Formula, Space group, Theory, Result
orthorhombic LaPb2RbCl8, Pmmm, r2SCAN+rVV10, b-axis hole effective mass 1.5 m_0; hole effective mass along the a axis 1.7 m_0; m_h* (∥ c) 2.3 m_0
RbTmSnBr6, P312, r2SCAN+rVV10, basal-plane hole effective mass 5.3 m_0; m_h* (∥ c) 5.6 m_0
triclinic Au5BiS4, P-1, DFT-r2SCAN, hole effective mass m_h* at 10° from [100] 0.48 m_0; hole eff. mass (9° from [1−11]) 0.65 m_0; m*_h (∥ [011]) 1.8 m_0
hexagonal rubidium zinc fluoride, P6_3/mmc, DFT-r2SCAN, basal-plane hole effective mass 5.3 m_0; m_h* (∥ c) 9.1 m_0
YbBiCl6, C2, r2SCAN+rVV10, hole effective mass m_h* at 10° from [100] 3.5 m_0; valence-band hole effective mass at an angle of 10° to the reciprocal axis c* 4.3 m_0; b-axis hole effective mass 6.2 m_0
triclinic C11H9Cl2NO6, P-1, r2SCAN+rVV10, hole eff. mass (14° from [110]) 5.3 m_0; hole eff. mass (3° from [1−10]) 7.6 m_0
orthorhombic SbOF (antimony(III) oxyfluoride), Pbca, r2SCAN+rVV10, hole effective mass along the a axis 1.9 m_0; b-axis hole effective mass 3.4 m_0; m_h* (∥ c) 6.6 m_0
trigonal AgLiBr2, P3m1, r2SCAN+rVV10, basal-plane hole effective mass 1.5 m_0; m_h* (∥ c) 9.1 m_0